lithium hexafluorobismuthate in No. 149 by HSE06 (remark: doubtful) => harmonic average of the effective mass of holes over crystal directions 4.266 m_0
Mg2AgSb in Fm-3m by PET-MAD-S 1.6 (machine-learned potential) => elastic stiffness coefficient c11 51.52 GPa, elastic stiffness coefficient c12 58.01 GPa, elastic stiffness coefficient c44 7.89 GPa
ScPd2Mg2 in P-3m1, on the lattice of ScPd2In2 by PBEsol => average DOS within approximately ±0.2 eV of the Fermi level 0.567 states/eV per atom, orientationally averaged unscreened plasma frequency 4.995 eV, intraband plasma frequency ωp (E ∥ ab) 4.948 eV, c-axis unscreened plasma energy 5.085 eV, orientationally averaged ρλ figure of merit 11.96 10⁻¹⁶ Ω m², basal-plane resistivity scaling figure of merit (ρ0λ) 12.80 10⁻¹⁶ Ω m²
Cu4Ag4Ge (copper silver germanide) in No. 139 by MACE-MPA-0 (machine-learned potential) => average volume per atom 15 A^3/atom
BaAlInO4 (barium aluminum indium oxide) in No. 173 by r²SCAN => average volume per atom 17 A^3/atom
CsLiO (cesium lithium oxide) in No. 129 by HSE06 (remark: doubtful) => harmonic average of the effective mass of holes over crystal directions 1.966 m_0
Nb2Cu in I4/mcm by PET-OMat-S (machine-learned potential) (remark: without LO-TO splitting) => highest optical phonon frequency at Γ 293 cm^-1
MoSnO2 (molybdenum tin oxide) in No. 12 by MS0 (remark: doubtful: it includes the strain energy of another functional's geometry) => formation energy from the elements -1.3 eV/atom
Ru2AlSi2 (ruthenium aluminum silicide) in No. 164 by HSE06 => calculated band-gap energy 0.0 eV
B4PAsSb2 in I-42m, +3% biaxial strain in the (001) plane by r²SCAN => strain along the (001) plane normal -1.536 %
HfRuN (hafnium ruthenium nitride) in No. 129 by PET-MAD-S 1.6 (machine-learned potential) => K0 266 GPa
GeSi2 in No. 74, at 4 GPa by PET-OMat-S (machine-learned potential) => average κL at room temperature 48.47 W/m·K, mean κ_lat of the monoisotopic crystal at room temperature 54.04 W/m·K
Rb2HfIBr5 in I4mm by MS1 => calculated band-gap energy 3.2 eV
Te2As2Se in R-3m by r²SCAN+D3(BJ) => conduction-band effective mass 0.10 m_0
Pb4SSe2Te in R3m by LDA => average volume per atom 28 A^3/atom
ZrPd2Au intermetallic in No. 139 by LDA => average volume per atom 16 A^3/atom
ScZrN (scandium zirconium nitride) in No. 187, -1.5% biaxial strain in the (11-20) plane by r²SCAN+SOC => average DOS within approximately ±0.2 eV of the Fermi level 0.331 states/eV per atom, strain energy Es 6.324 meV/atom, average in-plane stress (tensile positive) -4.337 GPa
InScN2 in I-42d by PET-MAD-S 1.6+D3(BJ) (machine-learned potential) => arithmetic mean of the Voigt and Reuss shear moduli 48.16 GPa, aggregate Young's modulus Y (VRH) 129.4 GPa, elastic stiffness coefficient c11 170.2 GPa, elastic stiffness coefficient c12 120.6 GPa, elastic stiffness coefficient c13 122.2 GPa, elastic stiffness coefficient c33 175.0 GPa
Zn2SnGeN4 in No. 82 by PET-MAD-S 1.6 (machine-learned potential) => average volume per atom 12 A^3/atom
Pd2InAl in Fm-3m by SCAN => average volume per atom 16 A^3/atom
RuRh2Pt in I-4m2 by MS0 => calculated band-gap energy 0.0 eV
HfTiCu4Al2 intermetallic in No. 187 by BLYP => calculated band-gap energy 0.0 eV
Hf2TiO6 (hafnium titanium oxide) in No. 164 by HSE06+D3(BJ) => formation energy from the elements -3.2 eV/atom
Sc2Mn2Ni3Ru intermetallic in No. 69 by r²SCAN => ρ 6.970 g/cm³, mean nearest-neighbour distance 2.627 Å, cell parameter a 6.414 Å, unit cell dimension b 8.325 Å, lattice constant c 8.512 Å, mean distance d_avg of the 12 nearest atoms from the Ru site 2.756 Å
Ru7Cu intermetallic in No. 225 by HSE12+SOC => calculated band-gap energy 0.0 eV
Rh2FeGa in P4/mmm by HSE06 => average volume per atom 13 A^3/atom
ScTi5W2Zn4 intermetallic in No. 139 by PET-OMat-S (machine-learned potential) (remark: doubtful: the cell and its end members may not have kept one structure) => mixing enthalpy with respect to P4/mmm Ti3WZn2 and P4/mmm Sc3WZn2 -29.85 meV/atom
Pb3CdSTe3 in No. 160 by HSE06 => cell parameter a 4.434 Å, lattice constant c 43.29 Å, ρ 7.763 g/cm³, mean nearest-neighbour distance 3.081 Å
In4BiSb3 (indium bismuth antimonide) in No. 215 by LDA => average volume per atom 34 A^3/atom
TaNb3C2Sb2 in P3m1 by r²SCAN => ρ 9.480 g/cm³, mean nearest-neighbour distance 2.395 Å, cell parameter a 3.383 Å, lattice constant c 12.85 Å, mean distance d_avg of the 6 nearest atoms from the Sb site 2.890 Å
YCu2Al intermetallic in No. 166 by PBEsol => lowest zone-centre optic mode frequency (negative when imaginary) 119.7 cm^-1, phonon-limited basal-plane resistivity at room temperature 11.70 μΩ-cm, ρph(300 K) along c 27.23 μΩ-cm, λep 0.300, 300 K electron mean free path 9.932 nm
Ni3PdO4 (nickel palladium oxide) in No. 69 by PET-OMAD-S (machine-learned potential) => average volume per atom 10 A^3/atom